We ran PBE+D3(BJ) on orthorhombic TiHfN2Cl2 (#25) and found that its theoretical minimum direct energy gap is 0.970 eV.
We ran PBE0 on orthorhombic ordered Zr0.25Ti0.75O2 (#65) (applied [100]–[010] shear of +3%) and found that its theoretical minimum direct energy gap is 4.529 eV.